alpha-cristobalite SiO2 (101) surface carrying 4.9 × 10¹⁴ single silanols/cm², band of the torsion of OH bonded to Hf (one mode per cell) at the reacting site before the step Hf-O-H* + AlMe3 → Hf-O-AlMe2* + CH4 (earlier: HfCl4 binds at O-H and loses Cl as HCl, then H2O replaces the grafted group's Cl with OH, releasing HCl (three times)), cell area 1.6 nm²; DFT-PBEsol (remark: such values missed their lab check in r2SCAN+rVV10; less sure, as it couples to atoms that were held); ω_harm: 419 cm-1
β-Si3N4(0001) with 6.0 NH2 and 6.0 NH per nm², band of the Si-N stretch of NH2 bonded to Si (3 modes per cell) at the reacting site before the step N-H* + Si(nPr)(OMe)3 → N-Si(nPr)(OMe)2* + MeOH, 1.5 nm² cell; DFT-PBEsol (remark: such values missed their lab check in r2SCAN+rVV10); intensity-weighted mean harmonic frequency: 827 cm-1
clean Ru(0001), band of the rock of CH3 bonded to Al and Ru (the higher in wavenumber of 2 such; one mode per cell) at the reacting site after the step AlMe3 → AlMe2* + Me*, cell area 1.0 nm²; rev-vdW-DF2 (remark: such values missed their lab check in r2SCAN+rVV10; the product may have lower forms); ω_harm: 678 cm-1